Simulation summary

Q: What does HSE06 give for monoclinic In₃La₂Te₆Y (C2/m)?
A: The enthalpy of formation is -1.21 eV per atom.

Q: What does r2SCAN+D3(BJ) give for tetragonal Bi₂BrI₃La₂O₄ (I4mm)?
A: The enthalpy of formation is -2.26 eV per atom.

Task: estimate the WC result for tetragonal Ba₂GeO₄ (I4/mmm) (remark: doubtful: it includes the strain energy of another functional's geometry).
Answer: enthalpy of formation -2.50 eV per atom

Q: What does MACE-MPA-0 (machine-learned potential) give for monoclinic NiPd₂Si₄ (C2/m)?
A: The enthalpy of formation is -0.33 eV per atom.

Task: estimate the r²SCAN result for orthorhombic AlNY₃ (Cmcm).
Answer: enthalpy of formation -0.97 eV per atom

Q: What does HSE06 give for tetragonal O₈Si₃Sn (P4̄m2)?
A: The enthalpy of formation is -2.52 eV per atom.

Task: estimate the HSE06 result for BaSeP2O8 (C2/m).
Answer: enthalpy of formation -2.09 eV per atom

Task: estimate the SevenNet-l3i5 (machine-learned potential) result for monoclinic Hf₂S₄Se₂V (C2/m) (remark: doubtful: it includes the strain energy of another functional's geometry).
Answer: enthalpy of formation -1.21 eV per atom

Q: What does PBEsol give for Ag2Ga2SeTe3 (C2)?
A: The enthalpy of formation is -0.27 eV per atom.

Task: estimate the SG4 result for Ti2Al (P-62m) (remark: doubtful: it includes the strain energy of another functional's geometry).
Answer: enthalpy of formation -0.25 eV per atom

Q: What does r²SCAN give for Cr2B (Fddd)?
A: The enthalpy of formation is -0.22 eV per atom.

Task: estimate the PBEsol result for monoclinic BiIn₄ (C2/m).
Answer: enthalpy of formation 0.01 eV per atom